Calculated properties

Task: estimate the transition-state theory on ωB97M(2)//ωB97M-V with Lindemann falloff result for the gas-phase reaction SiH3Br → SiH2 + HBr (remark: the same calculation in ωB97M-V missed its lab check on main-group rates; the saddle lies below the separated products).
Answer: log10 of the rate constant in s⁻¹ (300 °C, in 100 Pa of N2) -14.7

Q: What does transition-state theory on r²SCAN+rVV10 give for the reaction Si-CH3 + H2O → Si-OH + CH4 of one molecule with one Si-CH3 bond in a-SiCN:H with 39 at.% H (modeled as Si36N22C28H54) (single typical site: bond length 1.86 Å, Si under attack with 2 N and 2 C neighbors, departing C with 3 H and 1 Si neighbors and angles to the bond of 110°, 110° and 113°) (remark: not checked against measurements; the glass is a bond-switching model; may be several orders of magnitude too high; no tunnelling or back reaction)?
A: The log10 of the rate constant in s⁻¹ (once the molecule is beside the bond, 25 °C) is -24.9 and the log10 of the rate per bond in s⁻¹ (in equilibrium with the gas at 1 bar, 25 °C) is -25.0.

Q: What does r²SCAN+rVV10 + harmonic transition-state theory on rescaled rev-vdW-DF2 geometries and vibrations give for outward diffusion of F at the Al/Sc-terminated Al3Sc(111) surface (1.1 F atoms/nm², from its most stable site up to 2.15 Å deep to that on the surface) (remark: not checked against measurements)?
A: The log10 of the rate constant in s⁻¹ (200 °C) is 11.4, the log10 of the rate constant in s⁻¹ (300 °C) is 11.6 and the log10 of the rate constant in s⁻¹ (400 °C) is 11.7.

Task: estimate the r²SCAN+rVV10 + harmonic transition-state theory on rescaled rev-vdW-DF2 geometries and vibrations result for H diffusion toward the bulk at the Si-terminated Mo3Si(110) surface (hydrogen coverage 1.5 nm⁻², from the most favorable site on the surface to the most favorable one at most 2.15 Å beneath it, neglecting quantum tunneling) (remark: not checked against measurements).
Answer: log10 of the rate constant in s⁻¹ (200 °C) 2.5, log10 of the rate constant in s⁻¹ (300 °C) 4.3 and log10 of the rate constant in s⁻¹ (400 °C) 5.6